Simulation summary

## Y₂Th (R3̄m)
r²SCAN results
heat of formation: 0.0 eV atom⁻¹

## Bi₆ZrO₁₂ (R3̄)
HSE results
heat of formation: -1.3 eV atom⁻¹

## RbBiZnTe₃ (Cmcm)
HSE results
heat of formation: -0.7 eV atom⁻¹

## monoclinic LiVO3 (C2/c)
r2SCAN+U results
heat of formation: -2.4 eV atom⁻¹

## strontium diazenide (I4/mmm)
LDA results
heat of formation: -0.9 eV atom⁻¹

## RbRhPb₄ (I4/mcm)
r²SCAN results
heat of formation: -0.2 eV atom⁻¹

## NaCd₃O₄ (Pm3̄m)
r²SCAN results
heat of formation: -1.2 eV atom⁻¹

## Mg₃Hg₂Se₅ (I4̄m2)
r2SCAN+rVV10 results
heat of formation: -1.0 eV atom⁻¹

## Gd3Ni6Al2 (Im-3m)
r²SCAN results
heat of formation: -0.5 eV atom⁻¹

## Ge₃Te₄ (R3̄m)
optB86b-vdW results
heat of formation: -0.1 eV atom⁻¹

## Ca₂Cd₂TeSe₃ (C2)
HSEsol results
heat of formation: -1.2 eV atom⁻¹

## rock-salt cobalt(II) oxide
r²SCAN results
heat of formation: -1.1 eV atom⁻¹
experiment: formation enthalpy = -237.9 kJ/mol, or -1.233 eV/atom (cubic, 298.15 K)

## stannite Cu₂HgSiTe₄ (I4̄2m)
r²SCAN results
heat of formation: -0.2 eV atom⁻¹

## In₂SnTe (I4̄2d)
r2SCAN+rVV10 results
heat of formation: -0.2 eV atom⁻¹

## Zn₄O(AsO₄)₂ (P2₁/c)
r2SCANh results
heat of formation: -1.6 eV atom⁻¹

## TiTa4W3 (P4/mmm)
r²SCAN results
heat of formation: 0.0 eV atom⁻¹

## ZrFeCo (Imma)
r²SCAN results
heat of formation: -0.2 eV atom⁻¹

## NbNi₄Ag (F4̄3m)
r²SCAN results
heat of formation: -0.1 eV atom⁻¹

## TeI₃Cl (Pmn2₁)
optB86b-vdW results
heat of formation: -0.2 eV atom⁻¹

## Ag₂GaAlSe₄ (I4̄)
r²SCAN results
heat of formation: -0.6 eV atom⁻¹

## CoFeS₄ (P2₁/c)
r²SCAN results
heat of formation: -0.5 eV atom⁻¹

## Zr₂TiSi₂ (P4/mbm)
r²SCAN results
heat of formation: -0.9 eV atom⁻¹

## dihafnium silicide (I4/mcm)
GGA-PBEsol results
heat of formation: -0.8 eV atom⁻¹
experiment: formation enthalpy = -188.3 kJ/mol, or -0.6505 eV/atom

## Ba₂MnTiO₅ (Ima2)
r2SCAN+U results
heat of formation: -3.0 eV atom⁻¹